single Cu adatom on Mo(110) with 0.25 ML Pd substituted into the top layer by RPBE (remark: not checked against measurements; the added element's arrangement is assumed) => adatom migration barrier for hopping in the most favourable direction 0.384 eV, barrier for replacement of a surface-layer atom by the adatom (exchange process) 0.577 eV